First-principles data

The O$_{i}$ defect in β-Si$_{3}$N$_{4}$ (charge -1, spin 1/2, about Cs symmetry, nucleus: N with 3 Si at 1.70 to 1.77 Å, 2.52 Å from the atom with the most spin, mean of 2 alike) was studied in r2SCAN on HSE06 geometries (remark: this charge is never the stable one), where its quadrupole coupling eQVzz/h of ¹⁴N equals -2.54 MHz and its net spin on the atom (in its Voronoi cell) equals -0.002 electrons.

Within r2SCAN on HSE06 geometries, the Li$_{Ga}$ defect in GaN (charge +1, spin 3/2, about Cs symmetry, nucleus: N with 3 Ga at 1.95 Å and 1 Li at 2.20 Å, with the most spin, mean of 3 alike) (remark: a lower, rearranged state exists; the ground state is unsure) is found to have a quadrupole coupling eQVzz/h of ¹⁴N of 2.30 MHz and a net spin on the atom (in its Voronoi cell) of 0.566 electrons.

The C$_{Al}$ defect in AlN (charge 0, spin 1/2, about Cs symmetry, nucleus: N with 1 C at 1.49 Å and 3 Al at 1.94 to 2.00 Å, 1.49 Å from the atom with the most spin, mean of 2 alike) was studied in r2SCAN on HSE06 geometries, where its quadrupole coupling eQVzz/h of ¹⁴N equals 3.39 MHz and its net spin on the atom (in its Voronoi cell) equals 0.041 electrons.

Within r2SCAN on HSE06 geometries, the (O$_{N}$ + Vac$_{Si}$) complex in sinoite (Si$_{2}$N$_{2}$O) (charge -2, spin 1/2, about C1 symmetry, nucleus: N with 2 Si at 1.66 Å, with the most spin) is found to have a quadrupole coupling eQVzz/h of ¹⁴N of 4.07 MHz and a net spin on the atom (in its Voronoi cell) of 0.636 electrons.